First-principles data

- dimerized Si(100)-(2×1) with one terminal Si-H bond per dimer atom, etch step F2(g) → F (on the site's neighbour Si) + F (on the site's neighbour Si), with the surface's Si-Si and Si-Si parted (the first reaction of F2 near the C-Si back bond of (*Si)2(*SiH)CH; C in place of the reacting Si atom), periodic slab with a lateral area of 1.18 nm²: r2SCAN+rVV10 (remark: not checked against measurements) reaction energy from separated reactants to product -5.70 eV
- β-Si3N4(0001) with 6.0 NH2 and 6.0 NH per nm², etch step (*N)2(*NH)SiCl + Cl2(g) → (*N)(*NH)SiCl2 + *NCl (Cl2 breaking the Si-N back bond (to *N)), 1.50 nm² cell: r2SCAN+rVV10 (remark: charges from the smooth valence density) sum of the Bader charges of the atoms from the gas phase (products adsorbed) -0.80 e
- 4H-SiC, silicon-site arsenic adjacent to carbon-site fluorine, 4H, q = 0, Si site with 4 C at 1.89–1.90 Å and C site with 4 Si at 1.89 Å: r2SCAN (remark: such values missed their lab check) initial-state C 1s ΔBE referenced to the defect-free host (1 atom, distance to defect center 2.9 Å, algebraic minimum over 2 nonequivalent sites at that distance) -0.09 eV, initial-state chemical shift of the carbon 1s binding energy, referenced to the perfect lattice, for the atom with the higher value of 2 distinct kinds lying 2.9 Å from the centre of the defect 0.40 eV, ΔE<sub>B</sub>(C 1s) w.r.t. perfect bulk (initial-state approx., 1 atom, 3.0 Å from defect center) 0.30 eV, ΔE<sub>B</sub>(C 1s) w.r.t. perfect bulk (initial-state approx., 1 atom, 3.3 Å from defect center) 0.36 eV, ΔE<sub>B</sub>(Si 2p) w.r.t. perfect bulk (initial-state approx., 1 atom, 3.4 Å from defect center) 0.07 eV, ΔE<sub>B</sub>(Si 2p) w.r.t. perfect bulk (initial-state approx., 1 atom, 3.5 Å from defect center) -0.01 eV
- clean AlN(10-10) surface, ordered monolayer of the thiol C11H25NS (R-SH → RS* + H*, R = 11-aminoundecyl, H* on a surface anion), 2-molecule cell, 2.59 molecules/nm²: r2SCAN+rVV10 on rev-vdW-DF2 geometries (remark: not checked against measurements) SAM formation energy per molecule vs the unfunctionalized surface and gas-phase precursor (negative if exothermic) -4.09 eV
- amine-functionalized monoclinic HfO<sub>2</sub>(001) bearing 3.8 bridging NH<sub>2</sub> and 3.8 bridging OH groups per square nanometer, surface Hf atom (bonded to 5 O and N, and to P of the adsorbate; 1.3 Å below the adsorbate-free surface's top heavy atom) beside intact adsorbed PH3, coverage = 0.95/nm2: r2SCAN ΔSCF on r2SCAN+rVV10 geometries (remark: its lab check passed, but had no case like this; the surface is metastable, as it has a lower form; its calibration, in a metal, may not carry over; less sure for a transition metal in a compound) BE(Hf 4f7/2) relative to E<sub>vac</sub> of the surface prior to adsorption (single-line experimental calibration) 20.57 eV
- Si substituting for Hf near the interface of orthorhombic-phase Hf<sub>0.5</sub>Zr<sub>0.5</sub>O<sub>2</sub>(100) on amorphous SiO<sub>2</sub>, 6.3 Å into the orthorhombic Hf0.5Zr0.5O2 from interface 1, at a site bonded to 7 O, Fermi level at the VBM of orthorhombic Hf0.5Zr0.5O2, against Si and hcp Hf: r2SCAN (remark: one site in one model; not checked against measurements) formation energy of the defect with charge q = +2 3.91 eV, formation energy of the defect with charge q = +1 4.26 eV, formation energy of the defect with charge q = 0 4.55 eV, formation energy of the defect with charge q = -1 8.82 eV, formation energy of the defect with charge q = -2 13.04 eV
- amorphous In-Zn oxide (In:Zn = 5:1), O atom (neighbours In at 2.09 Å (which has 5 O), In at 2.09 Å (6 O), In at 2.11 Å (6 O)), defect-free, quenched sample 6, 1 eV broadening, energy scale calibrated to ZnO's measured peak: r2SCAN with half a core hole (remark: not checked against measurements; a learned potential made the glass) absolute height of the 1st of 3 peaks in the oxygen K-edge absorption spectrum 0.93 Mb, O K-edge XANES peak height (absolute cross section, 2nd of 3 peaks) 1.05 Mb, photoabsorption cross-section σ at the 3rd of 3 O K-edge peaks 0.80 Mb
- HfSiO<sub>4</sub> (space group I4<sub>1</sub>/amd), oxygen-site fluorine adjacent to silicon-site phosphorus, charge -1, spin 1/2, about C1 symmetry, nucleus: O with 1 Si at 1.66 Å and 2 Hf at 2.11 to 2.12 Å, 2.71 Å from the atom with the most spin: HSE06 (remark: this charge is never the stable one) principal component of A(¹⁷O) with the smallest absolute value -13.4 MHz, ¹⁷O HFC principal value A<sub>ii</sub> (second largest in magnitude) -13.6 MHz, ¹⁷O A-tensor eigenvalue of largest magnitude -19.0 MHz, core-polarisation term of the isotropic ¹⁷O HFCC 1.03 MHz